Simulation summary

HSEsol gives a rhombohedral NiLaO₃(112̄0) slab (5.4 Å thick film) (remark: doubtful: this k-mesh is coarse for a metal) an ionization energy of 6.77 eV.

DFT (PBEsol) gives a Ga₂In₂P₃As(112̄0) slab (P3m1) (4.0 Å thick film) a calculated band gap of 1.87 eV.

BEEF-vdW gives an Au atom occupying a Pt lattice site in skutterudite Pt₄SrGe₁₂ (12.5% Au substitution) an electronic density of states near the Fermi level (within about 0.4 eV) of 0.494 states/eV per atom.

r2SCAN meta-GGA predicts that CuRb₂Cl₂Br₂ (Cmce) has a highest spin magnetic moment among all atomic sites of 0.523 Bohr magnetons.

evGW0@r2SCAN predicts that a P atom occupying an As lattice site in Al₃CuAs₂Se₂ (P4̄m2) (1/8 substitution) has a calculated largest gap near EF of 1.571 eV and a calculated E_LUMO − E_HOMO of 1.571 eV.

DFT (PBEsol) gives the (11-20) surface of ilmenite-type ZnSnO3 (R-3) (8.0 Å film) an ionization energy of 7.04 eV.

SevenNet-l3i5 (machine-learned potential) gives NiPdPt₂Fe₂ (Cm) a mean atomic volume of 13.7 Å^3/atom.

PET-OMat-S (machine-learned potential) gives InCuTiMg (P4mm) a heat of formation of -0.11 eV atom⁻¹.

r2SCAN meta-GGA predicts that a SnGaAg₂Ba(100) slab (P4/nmm) (9.5 Å thick film) has an E_surf of 0.68 J/m^2.

optPBE-vdW gives a Sc₂NS(112̄0) slab (P6₃/mmc) (5.0 Å thick film) (remark: doubtful: it includes the strain energy of another functional's geometry) an E_surf of 1.77 J/m^2.

DFT (PBEsol) predicts that a neutral vacancy on the Hf sublattice in TiHfSb (P4/nmm) (pure-element reservoirs, 24-atom supercell) has an energy of formation of 1.97 eV.

DFT (PBEsol) gives a (001) film of Ba4PtP (about 10 Å thick (on the ordered crystal's own axes)) a calculated band gap of 0.00 eV.

PET-OMat-S (machine-learned potential) gives neutral C at an interstitial site in GaSrSi (I4₁md) (pure-element reservoirs, 30-atom supercell) an energy of formation of 2.09 eV.

r2SCAN meta-GGA predicts that a Pt atom occupying an Al lattice site (site 2 of 2) in D022 Al₃Ta (1/27 substitution) has a lattice parameter along the a axis of 3.823 angstrom, a lattice parameter c of 8.582 angstrom, an avg. dopant–NN distance (12 neighbors) of 2.780 angstrom and a volumetric strain based on volume per atom of 0.217 %.

BLYP predicts that the (110) surface of WRu2Zn (Fm-3m) (8.6 Å film) (remark: doubtful: it includes the strain energy of another functional's geometry) has an E_surf of 1.87 J/m^2.

HSE06 hybrid DFT predicts that neutral Li at an interstitial site in CoSrSeO₆ (P312) (supercell of 27 atoms) has a net spin magnetic moment per cell of 2 Bohr magnetons and a highest spin magnetic moment among all atomic sites of 0.482 Bohr magnetons.

DFT (PBEsol) gives a Zn₂Ni₅As(100) slab (I4/mmm) (3.6 Å thick film) a workfunction of 4.75 eV.

DFT-LDA predicts that a Zn₃MgSeTe₃(010) slab (Cm) (8.5 Å thick film) has an ionization energy of 5.72 eV.

BEEF-vdW gives Al₃IrNb₂ (P6₃/mmc) an electronic density of states near the Fermi level (within about 0.4 eV) of 0.561 states/eV per atom.

PET-OMat-S (machine-learned potential) gives a Mo atom occupying a Sc lattice site (15-fold site) in Sc₅Si₃ (P6₃/mcm) (1/20 substitution) a substitutional energy of 1.45 eV.

HSE06 hybrid DFT predicts that a CdBa(110) slab (Pm3̄m) (11.7 Å thick film) has an electronic density of states near the Fermi level (within about 0.2 eV) of 0.709 states/eV per atom.

DFT (PBEsol) gives MnTlAsI₆ (P312) a c33 of 15.58 GPa, a c44 of 8.27 GPa, a highest spin magnetic moment among all atomic sites of 4.420 Bohr magnetons, a polycrystalline Poisson's ratio ν (Hill average) of 0.317, a polycrystalline longitudinal elastic wave velocity vl of 2.208 km s⁻¹ and a S-wave velocity of the polycrystalline material of 1.144 km s⁻¹.

HSE12s gives a Ge atom occupying a Si lattice site in RhLaMgSi₂ (I4̄m2) (1/10 substitution) an electronic density of states near the Fermi level (within about 0.4 eV) of 0.345 states/eV per atom.

r2SCAN+rVV10 predicts that a Bi atom occupying a Si lattice site in SiSb₄Te₇ (P3̄m1) (1/4 substitution) has a lattice parameter along the a axis of 4.289 angstrom, a lattice parameter c of 23.91 angstrom, an avg. dopant–NN distance (6 neighbors) of 3.104 angstrom and a volumetric strain based on volume per atom of 1.064 %.